Simulation summary

compound, symmetry, system, functional, lowest optical phonon at the zone centre (negative if imaginary) [cm⁻¹]
B3AlPSb3, R3m, -, r²SCAN, 52.11
intermetallic LaCuSn, F-43m, -, DFT-LDA, 139.6
YCd2SbO6, R3, +0.75% [0001]/[11-20] shear strain, GGA-PBEsol, 86.55
mercury telluride (HgTe), P4_2/mnm, "biaxial ε∥ = +1.5%, (001) plane", optPBE-vdW, -26.59
BaSr2Tl3Sn3H3, R3, -, GGA-PBEsol, 38.01
SrGaB2O6, R-3, "biaxial ε∥ = +0.5%, (0001) plane", r²SCAN, 126.0
palladium copper silicide (PdCuSi2), P4/mmm, -, GGA-PBEsol, -38.96
lanthanum bismuth aluminum oxide (LaBiAl2O6), R3, -, GGA-PBEsol, 87.63
intermetallic La2NiCu, Amm2, lattice parameters set to La2PdCu values, r²SCAN, 57.37
lanthanum aluminum silicide (LaAlSi), P-6m2, -, r²SCAN, 95.09
Nb3Mo3N4, P4mm, -, PET-OMat-S (machine-learned potential), 80.24
hafnium titanium phosphide (HfTi3P2), I4mm, -, HSE, 129.6
BaAg2SnS4, I222, -2.4% uniaxial strain along [010], r²SCAN, 49.32
BSeCl, Amm2, -1% uniaxial strain along [010], rVV10, 75.33
lead vanadium oxide (PbV2O6), P-31m, -, r²SCAN, -314.9
Cu2GeSSe2, Cmc2_1, "biaxial ε∥ = -1.2%, (010) plane", GGA-PBEsol, 47.59